First-principles data

- FePt$_2$Mn (space group Pmmm): PBEsol+SOC (remark: not the ground state) net spin moment 1.72 μB/atom
- Ba$_2$MnSe$_4$ (space group Fmmm), under uniaxial strain of -3% in the [100] direction, other dimensions fixed: HSE06 (remark: not the ground state) net spin moment 0.00 μB/atom
- HfVO$_4$ (space group P$\bar{4}$2$_1$m): mBEEF net spin moment 0.17 μB/atom
- Ru$_7$Al$_2$ (space group P$\bar{3}$m1): BEEF-vdW net spin moment 0.19 μB/atom
- Nd$_2$Co$_2$Al (space group Immm), under an applied pressure of 5 GPa: SOGGA (remark: doubtful) net spin moment 1.18 μB/atom
- ReMo4S9Te (space group Cm): HSE06+D3(BJ) (remark: doubtful: the cells may be in different spin or electronic states, so their differences needn't come from the stated change) net spin moment 0.06 μB/atom
- Co$_6$Pt$_2$FeNi (space group Amm2): GAM net spin moment 1.48 μB/atom
- Ni4Cu3 (space group I4/mmm), on the lattice of Zn4Cu3: HSE06 (remark: doubtful: it relaxed to a cell whose proportions differ from the given one's by over 8%) net spin moment 0.50 μB/atom
- TaMoIr2Co4 (space group Cmmm): r2SCAN net spin moment 0.29 μB/atom
- PdFeCl$_4$ (space group I$\bar{4}$), ↑↑↓↓: rMS-RPBEl net spin moment 0.00 μB/atom
- CoPd3Ni4 (space group P4/mmm): r2SCAN net spin moment 0.76 μB/atom
- Cs2MnF4 (space group I4/mmm): r2SCAN net spin moment 0.71 μB/atom
- EuCu2Ga2 (space group P4/nmm): r2SCAN net spin moment 1.41 μB/atom
- AgCo$_4$ (space group I4/m), +3% equibiaxial strain in (001): r2SCAN net spin moment 1.47 μB/atom
- CrAs$_2$ (space group Pnnm), ↑↑↓↓: TM net spin moment 0.00 μB/atom
- MnPd$_3$Ag$_4$ (space group Immm): BEEF-vdW net spin moment 0.58 μB/atom